r²SCAN run on AgAu₂Sb in Pmc2₁ finished: Re(ε) at 633 nm = -17, ε2 at 633 nm = 18
r²SCAN run on FrPtAtO6 in P312 finished: electron mass m* in the basal (ab) plane = 4.7 m_0, effective mass of electrons along the crystallographic c axis = 1.7 m_0
r²SCAN run on BeCr2Se4 in Fd-3m finished: ΔE_hull = 4 meV atom⁻¹, E_coh = 3.84 eV per atom, theoretical density = 5.31 g cm⁻³
r²SCAN run on NdTa7O19 in P-6c2 finished: nearest-neighbour Ta–O distance = 1.91 Å, nearest-neighbour Nd–O distance = 2.44 Å
r²SCAN+rVV10 run on C10H16Cl4CoN6O2 in C2/c finished: heat of formation = -0.4 eV per atom
r²SCAN run on PdRh₂Sc₃ in P4/mmm (remark: metallic, and in good metals electrons carry most of the heat) finished: bulk modulus divided by modulus of rigidity = 2.75, longitudinal acoustic velocity = 5.33 km s⁻¹, shear-wave speed cs = 2.64 km s⁻¹, average elastic wave velocity vm = 2.96 km s⁻¹, θ_Debye = 343 K, κph,min = 0.89 W m-1 K-1
r²SCAN run on AlZn₂ZrHf in Amm2 finished: cell volume per atom = 18 Å^3/atom
r²SCAN run on Ir4Zn5Ga in C2/m finished: DOS at the Fermi level (SOC included) = 0.24 per eV per atom
r²SCAN run on Al₃Ru₄Ge in Pmmm finished: Re(ε) at 633 nm = 1.0, ε2 at 633 nm = 4.0
r²SCAN run on SnPtRuMg in Pmmm finished: orbital-resolved DOS at EF for Ru 4d (eV⁻¹ per Ru atom) = 0.72, orbital-resolved DOS at EF for Pt 5d (eV⁻¹ per Pt atom) = 0.11, orbital-resolved DOS at EF for Sn 5s (eV⁻¹ per Sn atom) = 0.037, orbital-resolved DOS at EF for Sn 5p (eV⁻¹ per Sn atom) = 0.21
r²SCAN+rVV10 run on Tl₃FrBr₄ in Cmmm finished: nearest-neighbour Tl–Br distance = 3.26 Å, nearest-neighbour Fr–Br distance = 3.53 Å
r²SCAN run on AuRhTa₆ in Pm-3 finished: mean net atomic charge of Ta from Bader analysis = 0.60 e, mean net atomic charge of Rh from Bader analysis = -1.73 e, mean net atomic charge of Au from Bader analysis = -1.88 e
r²SCAN run on WFe5Pt6 in Cmmm finished: cell volume per atom = 14 Å^3/atom
r²SCAN+rVV10 run on PdAsF₆Cl in P1 finished: main component Vzz of the EFG tensor at As = 13.3 ×10²¹ V/m², quadrupole asymmetry parameter for arsenic = 0.10, As NQCC (absolute value) = 100 MHz, maximum arsenic nuclear quadrupole resonance (NQR) frequency = 50.2 MHz, main component Vzz of the EFG tensor at Cl = 26.6 ×10²¹ V/m², quadrupole asymmetry parameter for chlorine = 0.75
r²SCAN+rVV10 run on Bi₄Ir in I4₁/a finished: orbital-resolved DOS at EF for Ir 5d (eV⁻¹ per Ir atom) = 0.34, orbital-resolved DOS at EF for Bi 6s (eV⁻¹ per Bi atom) = 0.033, orbital-resolved DOS at EF for Bi 6p (eV⁻¹ per Bi atom) = 0.32
r²SCAN run on Pt₂La₃Ca₂ in C2/m finished: spectral reflectance R(λ) at 450 nm = 46 %, spectral reflectance R(λ) at 550 nm = 57 %, spectral reflectance R(λ) at 633 nm = 61 %, spectral reflectance R(λ) at 650 nm = 62 %